First-principles data

Ca3Ga2Zn3 (Cmcm), (041) facet / r²SCAN / WF 2.87 eV
CoGeLaN (P4/nmm) / r²SCAN / electrical resistivity due to phonon scattering at 300 K in the direction of highest conductivity (r²SCAN plus any spin-orbit coupling correction) 45.67 uOhm cm
AlGeO3 (P-31m) / HSEsol / calculated band gap E_g 5.18 eV
Ba2GaTe5Y (Cmc21) / r2SCAN+rVV10 / D_calc 5.56 g/cm3 / decomposition energy ΔE_d (compound minus competing phases) 0 meV atom⁻¹ / cohesive energy of the solid 4.24 eV atom⁻¹
CdHf4Zn (Cmmm), (001) facet / r²SCAN / surface formation energy 1.96 J m⁻²
Mo9Se11 (P63/m) / r2SCAN, from the optical spectrum / plasma frequency of the Drude term 0.71 eV
kesterite BeCu2Se4Sn / r2SCAN+rVV10 / E_f -0.48 eV atom⁻¹
Co2ZnZr2 (P4/mbm), start: r²SCAN / G0W0 from r2SCAN / G0W0 electron lifetime at 2 eV 5.6 fs / electron IMFP at 2 eV (G0W0) 1.2 nm / G0W0 hole lifetime at 2 eV 4.5 fs / G0W0 hole inelastic mean free path at 2 eV 0.5 nm / electron IMFP at 5 eV (G0W0) 0.5 nm
As4Cd2SiSn (I-4), (121) facet / r2SCAN+rVV10 / surface formation energy 0.82 J m⁻²
HgZn2S3 (Cc), temperature: 300, mass of: Hg, mass: 112.4 / Boltzmann equation in r2SCAN, with Hg's mass set to 112.4 / share of κ_lat due to interband phonon tunnelling at 300 K (r2SCAN, Boltzmann equation, mass substitution on one element) 5.12 % / four-phonon contribution to the total scattering rate of heat-carrying phonons at 300 K with one element's mass modified (BTE, r2SCAN) 25.4 % / mean free path above which phonons carry half of the heat at 300 K (Boltzmann transport equation, r²SCAN, altered mass for one element) 79.2 nm / BTE-calculated LTC along the a axis at 300 K using r2SCAN with one element assigned a different mass 2.97 W/mK / b-axis lattice thermal conductivity at 300 K (BTE, r2SCAN) with the atomic mass of one element changed 2.63 W/mK / lattice thermal conductivity along the c axis at 300 K (BTE, r2SCAN, one element's mass modified) 3.24 W/mK
Mg4SSe3 (R3m) / DD-r2SCANH with spin-orbit coupling / calculated band gap E_g 4.56 eV
CuAlTeSe (Cc) / HSE06 / V/N 24.7 Å^3/atom